First-principles data

Sc3ZnN (space group Pm-3m) by r2SCAN → bulk modulus 114 GPa
Zn3V2O8 (space group Cmce), (130) surface by r²SCAN+rVV10 (remark: about 0.3 eV less on a face of like energy) → semilocal electron affinity 5.24 eV, semilocal ionisation energy 8.29 eV
O₈Pb₂Ti₃ (space group C2/m, #12), temperature: 300, carriers: electrons, doping: 19 by r2SCAN → ratio of the best axis's peak power factor with electrons at 300 K by AMSET to the worst axis's at that doping 4.4, peak figure of merit with electrons at 300 K for an assumed lattice 0.13, electrons' deformation potential 0.9 eV, electronic permittivity, as AMSET was given it 5.7
AlCu₈Ga₇O₁₆ (space group C2/m, #12) by r²SCANh → volume 10.7 Å³/atom
CoTi2O5 (space group Cmcm) by r²SCAN+U+rVV10 → volume 11.4 Å³/atom
Li₄Nb₂Ni₃O₁₆Sn₃ (space group Cm, #8) by r²SCAN+U → volume 11.0 Å³/atom
As₃NaRh₄ (space group P4/mmm, #123) by r2SCAN → volume 16.7 Å³/atom
perovskite cadmium hafnate by r2SCAN → electronic permittivity by r2SCAN 4.70
Fe₃GaGe₂ (202̄1) surface (space group P6/mmm, #191) by r2SCAN → work function 4.47 eV
B₃NbSc (101) surface (space group Cmcm, #63) by r2SCAN → work function 3.82 eV
LiAg2Sn (space group P63/mmc) by r2SCAN → density 7.48 g/cm³, energy above competing phases 28 meV/atom, cohesive energy 2.82 eV/atom, states at Fermi level 0.22 per eV per atom
InTa₃ (space group P4/mmm, #123) by r2SCAN → elongation of the equilibrium shape 1, flatness of the equilibrium shape 1.161, share of the equilibrium shape on its main form of face 27 %, mean surface energy of the equilibrium shape 2.13 J/m², formation energy of a 5 nm particle 0.315 eV per atom, sphericity of the equilibrium shape 0.94
Sc8Te (space group I4/mmm), (301) surface by r2SCAN → surface energy 0.89 J/m2
bismuth tungsten oxide (space group Pca2₁, #29) by r²SCAN+rVV10 → hole self-trapping energy 0.35 eV, depth of the self-trapped hole's level 1.01 eV
Na₈O₁₈Si₇ (space group R3̄m, #166) by r2SCAN → volume 11.1 Å³/atom
Y7InCr8Te8O48 (space group P-1), (0001) surface by r²SCAN+U → surface energy 1.49 J/m2
Ti3Tc2Al (space group P-3m1) by r2SCAN → mean surface energy of the equilibrium shape 2.56 J/m², share of the equilibrium shape on its main form of face 23.7 %, flatness of the equilibrium shape 1, elongation of the equilibrium shape 1, sphericity of the equilibrium shape 0.97, formation energy of a 5 nm particle -0.302 eV per atom
PbSe2 (space group I4/mcm) by r2SCAN → formation energy -0.41 eV/atom
AlCuTm (space group P6̄2m, #189) by r2SCAN → density 7.89 g/cm³, energy above competing phases -64 meV/atom, states at Fermi level 0.57 per eV per atom
B₂LuRu (101) surface (space group Pnma, #62) by PBEsol → work function 2.86 eV
O₃OsSr (space group Pnma, #62) by r2SCAN → theoretical band gap 0.00 eV
ScB4 (space group P4/mbm) by r2SCAN → bulk modulus 183 GPa
Ag₃BiSe₄ (space group P1̄, #2) by a fit to the RPA's screening (on r²SCAN's bands) → inverse range of the screening 1.23 Å⁻¹
Ba₈GeO₂₄Zn₁₅ (space group Fmm2, #42) by r²SCANh → volume 13.4 Å³/atom